HSE06 gives V_{Y} in C-type Y₂O₃ (charge +1, spin 1, on the Y site with 6 O at a mean 2.28 Å, about C1 symmetry, nucleus: Y with 6 O at 2.23 to 2.32 Å, 2.28 Å from the atom with the most spin) (remark: the state is in doubt; the isotropic part lacks core polarization) a ⁸⁹Y hyperfine A-tensor eigenvalue of smallest magnitude of 1.71 MHz, an yttrium-89 principal hyperfine coupling of intermediate magnitude of 2.95 MHz and an yttrium-89 principal hyperfine coupling of greatest magnitude of 3.10 MHz.